Within rev-vdW-DF2, the band of the scissor of AsH2 bonded to Si (one mode per cell) at the reacting site after the step AsH3(g) → AsH2* + H* (at the two atoms of one dimer (bare Si and bare Si)) on clean 2×1-reconstructed Si<sub>0.75</sub>Ge<sub>0.25</sub>(001) surface (supercell cross-section 2.4 nm²) (remark: the product may have lower forms) is found to have a harmonic frequency of 937 cm^-1. P on C's site next to P on Si's site in 4H-SiC [P63mc] (4H polytype, charge 0, Cs symmetry, local vibrational mode: the 3rd highest of 3, mostly of atoms other than the defect's P, in a phonon gap) was studied in PBEsol at r²SCAN's lattice (remark: its lab check passed, but had no case like this), where its harmonic vibrational frequency equals 696 cm^-1. The band of the antisymmetric N-H stretch of weakly hydrogen-bonded NH2 bonded to Hf and Si (one mode per cell) at the reacting site before the step N-HfCl2(NH2)* + NH3 → N-HfCl(NH2)2* + HCl (earlier: HfCl4 binds at N-H and loses Cl as HCl, then NH3 replaces the grafted group's Cl with NH2, releasing HCl) on β-Si3N4(0001) with 6.0 NH2 and 6.0 NH per nm² (1.5 nm² cell) was studied in DFT (PBEsol) (remark: such values missed their lab check in r2SCAN+rVV10), where its harmonic frequency equals 3486 cm^-1. Within rev-vdW-DF2, the band of the Al-N stretch of NH2 bonded to Al (mixed with the motion of the slab's own bonds; rock of NH2 bonded to Al; 4 modes per cell) at the reacting site before the step N-H* + Hf(NMe2)4 → N-Hf(NMe2)3* + HNMe2 on AlN(10-10), with one NH2 on each top Al and one H on each top N (0.9 nm² cell) is found to have a harmonic vibrational frequency (intensity-weighted average) of 708 cm^-1. A missing As atom adjacent to a Si substitutional on As in gallium arsenide (GaAs) (charge 0, C1 symmetry, local vibrational mode: the highest of 3) was studied in PBEsol at r²SCAN's lattice, where its harmonic wavenumber for a supercell of 64 lattice sites with single-k-point sampling equals 398 cm^-1. Within r²SCAN+rVV10, the band of the bend of CH bonded to two C and Mg (mixed with the C-C stretch of CH bonded to two C and Mg; the highest in wavenumber of 4 such; 2 modes per cell) at the reacting site after the step O-SiMe3* + MgCp2 → O-Mg(C5H5)* + Si(C5H5)Me3 (earlier: SiMe3(NMe2) binds at O-H and loses NMe2 as HNMe2) on α-cristobalite SiO2(101) with 4.9 single silanols per nm² (1.6 nm² cell) (remark: such values missed their lab check in r2SCAN+rVV10; the product may have lower forms) is found to have a harmonic vibrational frequency (intensity-weighted average) of 1073 cm^-1. Within DFT (PBEsol), the band of the Hf-F stretch of F bonded to Hf and Mo (mixed with the skeletal bend at Mo bonded to five F and two O; Hf-O stretch of OH bonded to two Hf; the lower in wavenumber of 2 such; one mode per cell) at the reacting site before the step O-MoF5* + H2O → O-MoF4(OH)* + HF (earlier: MoF6 binds at O-H and loses F as HF) on hydroxylated m-HfO<sub>2</sub>(-111) (2.3 terminal OH and 2.3 μ-OH per nm²) (supercell cross-section 1.3 nm²) (remark: such values missed their lab check in r2SCAN+rVV10; other bonds also changed, which the equation doesn't show; less sure, as it couples to atoms that were held) is found to have a harmonic frequency of 402 cm^-1. A S substitutional on P adjacent to P on the In site in indium phosphide (InP) (charge +1, C3v symmetry, local vibrational mode: the 2nd highest of 6 found about its light atoms) was studied in RPBE at r²SCAN's lattice (remark: further local modes may be missing), where its harmonic wavenumber for a supercell of 64 lattice sites with single-k-point sampling equals 365 cm^-1. Within rev-vdW-DF2, the band of the antisymmetric Si-C stretch of CH3 bonded to Si (mixed with the rock of CH3 bonded to Si; 2 modes per cell) at the reacting site after the step SiMe3(NMe2) → SiMe3* + NMe2* on bare La<sub>2</sub>O<sub>3</sub>(0001) in its hexagonal phase (supercell cross-section 1.2 nm²) (remark: such values missed their lab check in r2SCAN+rVV10; the product may have lower forms) is found to have a harmonic vibrational frequency (intensity-weighted average) of 662 cm^-1. Within r2SCAN meta-GGA, C on Ge's site next to interstitial F in diamond-cubic Ge [Fd-3m] (at the measured lattice, charge +1, Cs symmetry, local vibrational mode: the 3rd highest of 4, mainly a stretch of Ge-F) is found to have a harmonic vibrational frequency of 493 cm^-1, a harmonic wavenumber for a supercell of 64 lattice sites with single-k-point sampling of 495 cm^-1 and a vibrational frequency in the harmonic approximation with the defect's C labelled as ¹³C rather than ¹²C of 489 cm^-1. The band of the antisymmetric stretch of H bonded to Mo and Si (mixed with the symmetric stretch of H bonded to Mo and Si; one mode per cell) at the reacting site after the step SiH2Cl* → SiH2* + Cl* (earlier: SiH2Cl2 dissociates at its bond to Cl) on bare Mo(110) (1.1 nm² cell) was studied in rev-vdW-DF2 (remark: such values missed their lab check in r2SCAN+rVV10; the product may have lower forms), where its harmonic frequency equals 1050 cm^-1. Interstitial O adjacent to interstitial O in cubic O<sub>3</sub>Y<sub>2</sub> [Ia-3] (charge -2, C1 symmetry, local vibrational mode: the 3rd highest of 4) was studied in RPBE at r²SCAN's lattice (remark: its lab check passed, but had no case like this; may lie within the host's longitudinal optical band), where its harmonic vibrational frequency equals 632 cm^-1.